Simulation summary

[r2SCAN] C1b MnNiSb: density = 7.65 g/cm³, cohesive energy = 3.86 eV/atom, states at Fermi level = 0.292 per eV per atom [observed: density 7530 kg/m³ (C1_b half-Heusler)]